Computed values

1. CdSb (Pbca, no. 61), (001) face, 8.7 Å thick layer: PBE computed electronic band gap 0.70 eV; vs lab value: bulk CdSb (Pbca): band gap 0.45 eV (298 K)
2. ZrNb2 (P-6m2, no. 187): LDA (VWN) computed electronic band gap 0.00 eV
3. InGaSSe (R3m, no. 160): PBE+D3 computed electronic band gap 0.71 eV
4. rock-salt CsCl (Fm-3m, no. 225), (110) face, 12.2 Å thick layer: HSE06 computed electronic band gap 5.38 eV; vs lab value: bulk CsCl (Pm-3m): band gap 8.2 eV